Simulation summary

| formula | space group | case | method | remark | result |
|---|---|---|---|---|---|
| NiAu$_{5}$Pd$_{2}$ | C222, No. 21 | - | vdW-DF-cx | doubtful: it includes the strain energy of another functional's geometry | heat of formation 0.0 eV per atom |
| In$_{7}$As$_{2}$P$_{5}$ | R3m, No. 160 | - | PET-MAD-S 1.6 (machine-learned potential) | - | lowest q = 0 optical phonon frequency ν$_{opt}$ (minus sign if imaginary) 27.37 1/cm |
| Sn$_{2}$PtS$_{2}$Se$_{4}$ | P3m1, No. 156 | - | GAM | doubtful: the gap is so narrow that the bands may be crossed or inverted | theoretical smallest valence-to-conduction band gap at the same k-point 0.842 eV |
| AlGa4N4P | Cm | - | PET-OMat-S (machine-learned potential) | - | ω$_{max}$(Γ) of the simulation cell 659.6 1/cm; enthalpy of mixing ΔH$_{mix}$ from the Imm2 end members Al$_{5}$N$_{4}$P and Ga$_{5}$N$_{4}$P -19.61 meV/atom |
| TaCoCuAl | F$\bar{4}$3m, No. 216 | - | HSE06 | - | theoretical smallest valence-to-conduction band gap at the same k-point 1.236 eV |
| Sr$_{2}$Ag$_{2}$PAs | P$\bar{6}$m2, No. 187 | - | PBEsol | without LO-TO splitting | highest phonon wavenumber at q = 0 (without LO–TO splitting) 225 1/cm |
| SrB$_{2}$PtO$_{6}$ | R$\bar{3}$, No. 148 | +3% isotropic strain within the (11$\bar{2}$0) plane | PET-MAD-S 1.6 (machine-learned potential) | - | strain energy per atom 12.22 meV/atom; average of the two in-plane principal stresses (tension taken as positive) 5.473 GPa |
| SrCuAgGeS3Se | P1 | - | HSE06 | doubtful: this method may have relaxed the cell to another structure than the given one | lowest q = 0 optical phonon frequency ν$_{opt}$ (minus sign if imaginary) 28.94 1/cm |
| InAlPAs | R3m, No. 160 | - | PBEsol on HSE06 bands + SOC | - | μ$_{h}$,ab (300 K) 230.2 cm2/V·s; hole mobility along the c axis at 300 K 95.45 cm2/V·s; average μ$_{h}$ in the strain plane at 300 K 230.2 cm2/V·s |
| TiSn$_{3}$C$_{4}$ | P3m1, No. 156 | - | GLLB-SC | - | hole effective mass (harmonic mean over directions) 0.465 mₑ |
| Zr$_{2}$SiP$_{3}$ | P$\bar{4}$m2, No. 115 | - | TM | - | N(E) within ~0.2 eV of E$_{F}$ 0.263 states/eV per atom |
| Cu$_{5}$Pb | R32, No. 155 | - | HSE06 | - | lowest q = 0 optical phonon frequency ν$_{opt}$ (minus sign if imaginary) 44.83 1/cm |
| InScO$_{3}$ | Imma, No. 74 | keeping the YScO$_{3}$ lattice | optB88-vdW | - | theoretical bandgap energy 1.2 eV |
| Zn$_{2}$SeCl$_{2}$ | P$\bar{3}$m1, No. 164 | keeping the Zn$_{2}$SCl$_{2}$ lattice | HSE06+D3 | - | mean nearest-neighbor separation 2.486 Å; average of the 6 shortest interatomic distances from the Se site 2.590 Å |
| NaBiZr$_{2}$O$_{6}$ | Imm2, No. 44 | - | r2SCAN | - | V/N 13 Å³ per atom |
| Ga2AlBN4 | P-42m | - | PET-OMat-S (machine-learned potential) | - | V/N 10 Å³ per atom |
| In$_{5}$AlP$_{4}$Sb$_{2}$ | P3m1, No. 156 | ε_[1$\bar{1}$00] = +1.5%, uniaxial | SevenNet-l3i5 (machine-learned potential) | - | V/N 29 Å³ per atom |
| CaAg$_{3}$B | P$\bar{6}$m2, No. 187 | - | vdW-DF-C09 | - | heat of formation 0.2 eV per atom |
| Ru$_{2}$CuAl$_{3}$ | P4/mmm, No. 123 | - | WC | - | theoretical bandgap energy 0.0 eV |
| LuCuOTe | P4/nmm, No. 129 | - | vdW-DF2 | - | hole effective mass (harmonic mean over directions) 0.483 mₑ |
| Y$_{2}$SSe$_{2}$ | R$\bar{3}$m, No. 166 | - | DD-RSH-CAM | - | theoretical bandgap energy 2.9 eV |
| BaCa2Sb2 | P-3m1 | - | HSE06 | - | V/N 39 Å³ per atom |
| MoTiSiGe$_{3}$ | C2, No. 5 | -1.5% isotropic strain within the (010) plane | optB88-vdW | - | N(E) within ~0.2 eV of E$_{F}$ 0.391 states/eV per atom; average of the two in-plane principal stresses (tension taken as positive) -4.493 GPa |
| ZnNbPt2 | P4/mmm | - | LDA | - | N(E) within ~0.2 eV of E$_{F}$ 0.368 states/eV per atom; Voigt–Reuss–Hill shear modulus 104.0 GPa; isotropic Young's modulus in the Voigt–Reuss–Hill (VRH) scheme 272.5 GPa; elastic stiffness c11 407.3 GPa; elastic stiffness c12 119.5 GPa; elastic stiffness c13 195.5 GPa |
| D022 NbPd3 | I4/mmm | -1.5% biaxial strain in the (110) plane, other dimensions held | r²SCAN-L | - | N(E) within ~0.2 eV of E$_{F}$ 0.489 states/eV per atom; average v$_{F}$ 4.495 10⁵ m/s; strain energy per atom 10.77 meV/atom; average of the two in-plane principal stresses (tension taken as positive) -7.639 GPa |
| HfTiZnGa | I$\bar{4}$m2, No. 119 | - | PET-OMAD-S (machine-learned potential) | without LO-TO splitting | highest phonon wavenumber at q = 0 (without LO–TO splitting) 239 1/cm |
| TiNi$_{5}$ | Cmmm, No. 65 | - | SOGGA | - | lowest q = 0 optical phonon frequency ν$_{opt}$ (minus sign if imaginary) 191.9 1/cm |
| Hg$_{2}$SbI$_{2}$ | P$\bar{1}$, No. 2 | - | LDA | - | V/N 33 Å³ per atom |
| Zr$_{6}$BSi$_{2}$ | P$\bar{6}$2m, No. 189 | - | MACE-MPA-0 (machine-learned potential) | - | Voigt–Reuss–Hill shear modulus 76.07 GPa; isotropic Young's modulus in the Voigt–Reuss–Hill (VRH) scheme 189.8 GPa; elastic stiffness c11 216.2 GPa; elastic stiffness c12 78.86 GPa; elastic stiffness c13 84.81 GPa; elastic stiffness c33 200.0 GPa |
| Br$_{3}$F | Cmc2$_{1}$, No. 36 | - | r²SCAN+D3(BJ) | - | heat of formation -0.5 eV per atom |
| TiSi4C5 | R3m | - | r2SCAN | - | theoretical smallest valence-to-conduction band gap at the same k-point 1.778 eV |
| B$_{2}$NP | P$\bar{4}$m2, No. 115 | ε$_{biax}$ = +2% in the (001) plane, all other strains zero | PBEsol | - | strain energy per atom 11.16 meV/atom; average of the two in-plane principal stresses (tension taken as positive) 10.23 GPa |